pseudomorphic Si$_{0.5}$Ge$_{0.5}$ layer on the Si(001) substrate, Ge atom (bonded to 4 Si at 2.38 to 2.40 Å; 2.6 Å from the defect's centre; 7.7 Å into the Si0.5Ge0.5 from the other interface) at interstitial H (charge -1; 7.5 Å into the Si0.5Ge0.5 from the interface) in a stack by HSE06 ΔSCF (remark: atoms' shifts narrowly missed their lab check; one small model of the interface) => shift in the germanium 2p core-electron binding energy from its mean inside the pristine Si$_{0.5}$Ge$_{0.5}$ -0.34 eV
amorphous Ga$_{2}$O$_{3}$, Ga atom (bonded to 5 O at 1.84 to 2.24 Å), defect-free, quenched sample 5 by DFT-r2SCAN (remark: such values missed their lab check; a learned potential made the glass) => C_Q(⁷¹Ga) -19.0 MHz, quadrupole asymmetry parameter η 0.08
transition state for S diffusion into Nb(110), 1.6 S atoms/nm², between its most stable site up to 2.15 Å deep and that 2.15 to 4.3 Å deep by rev-vdW-DF2 => smaller of the two sulfur normal-mode frequencies transverse to the reaction path with the host immobilized 370 cm⁻¹, higher of the two S vibrational frequencies perpendicular to the path (host atoms fixed) 507 cm⁻¹
gas-phase dissociative electron attachment e⁻ + PtCl2(cod) → PtCl(cod) + Cl⁻, cod: 1,5-cyclooctadiene by r²SCAN-D4//ωB97X-D3(BJ) (remark: not checked against measurements) => 0 K thermochemical limit for the reaction 0.16 eV